DFT results

PET-MAD-S 1.6 (machine-learned potential) predicts that Pb₃CdS₄ (Pmn2₁, No. 31) has a formation enthalpy of -0.68 eV/atom.
DFT (r2SCAN) predicts that Sc₂RuCu (Fm-3m, No. 225) has a formation enthalpy of -0.49 eV/atom.
DFT (PBEsol) gives LuVBiO (Pmma, No. 51) a formation enthalpy of -1.34 eV/atom.
PET-OMat-S (machine-learned potential) gives Au2CdSiS3Se (Cm) (remark: doubtful: it relaxed to a cell whose proportions differ from the given one's by over 8%) a formation enthalpy of -0.32 eV/atom.